First-principles data

Crystal, Symmetry, Method, Volume [Å³/atom]
Ca₂Pd₂Cu, "Immm, No. 71", r2SCAN meta-GGA, 20.5
KSn2Se4, Cm, r2SCAN+rVV10, 32.3
Ge₂ICl₃, "P2₁/m, No. 11", r2SCAN+rVV10, 28.3
MgOsB4, Pbam, r2SCAN meta-GGA, 9.5